Calculated properties

Crystal; Space group; System; Theory; Remark; Result
amorphous mixed oxide of indium, gallium and zinc in the atomic proportions 1:1:4; -; "Zn atom (bonded to 4 O; 3.92 Å from the defect) at an O vacancy (charge +2; the missing O was bonded to 1 Ga and 3 Zn; nearest metals Ga at 1.8 Å, Zn at 2.0 Å, Zn at 2.3 Å, Zn at 2.5 Å and Ga at 2.9 Å)"; r²SCAN; "not checked against measurements; a learned potential made the glass; without the cell's charged background, about 0.2 eV higher per unit of positive charge; with the core hole its sign may differ"; "initial-state Zn 1s binding-energy shift (relative to its element's mean in the defect-free film) 0.49 eV; initial-state Zn 1s binding-energy shift (relative to the same atom without the defect) 0.58 eV"
tetragonal (P42/nmc) Hf0.5Zr0.5O2 with Ba on 3.12% of the cation sites and compensating vacancies on 1.56% of the O sites; -; clamped to the polar phase's (111) plane at -1% biaxial strain, in its own lowest orientation, one quasi-random Zr16Hf15BaO63 cell; HSE06 on r2SCAN+rVV10 geometries; "the same calculation in r2SCAN+rVV10 missed its lab check; the tetragonal cell is distorted, and is tetragonal only on average"; energy relative to the polar Pca21 film 29.7 meV per formula unit
monoclinic HfO2; P21/c; Al on Hf's site next to W on Hf's site, charge -1, spin 1, about C1 symmetry, nucleus: Hf with 7 O at 2.03 to 2.26 Å, 3.57 Å from the atom with the most spin; HSE06; -; "net spin on the atom (in its Voronoi cell) 0.003 electrons; net d spin on the atom (in its PAW sphere) 0.002 electrons"
corundum (alumina); -; (F_O + C_Al) complex, charge +3, spin 1/2, about C1 symmetry, nucleus: O with 4 Al at 1.87 to 2.06 Å, 2.43 Å from the atom with the most spin; r2SCAN on HSE06 geometries; -; net spin on the atom (in its Voronoi cell) 0.186 electrons
ordered AlSb₀.₇₅As₀.₂₅; #215; Ba_Al, ordered alloy; r2SCAN+rVV10; -; "Bader charge of the Ba atom (defect charge +1) 1.25 e; Bader charge of the Ba atom (defect charge 0) 1.26 e; Bader charge of the Ba atom (defect charge -1) 1.27 e"
monolayer α-In₂Se₃-type In₂Se₂Te whose planes run Se, In, Se, In, Te from the bottom; -; polar form = fourfold metal below, reversed form = fourfold metal above, evaluated at the polar form's lattice; r2SCAN+rVV10; not checked against measurements; "valence band maximum relative to the vacuum above (at 0.36 of the way from Γ to M) -5.284 eV; conduction band minimum relative to the vacuum above (at Γ) -3.520 eV"
HI(ads) → H(ads) + I(ads) on Ni/Si-terminated NiSi(111) with a preadsorbed I coverage of 6.0 nm⁻²; -; simulation cell of 1.16 nm² in the surface plane; harmonic transition-state theory on RPBE//rev-vdW-DF2; an adsorbed state may be short-lived; "log10 of the forward rate constant in s⁻¹ (200 °C) -0.3; log10 of the forward rate constant in s⁻¹ (300 °C) 1.9; log10 of the forward rate constant in s⁻¹ (400 °C) 3.5"
gaseous In(C4H10NO)(tBu)2 (C4H10NO has SMILES CNCCC[O-]); -; from the crystal with space group Pbcn, 8 formula units per primitive cell, hypothetical packing copied from the Ga analogue; rev-vdW-DF2; -; "dipole moment 4.43 D; mean In-O bond length 2.082 Å; mean In-C bond length 2.226 Å; mean In-N bond length 2.409 Å"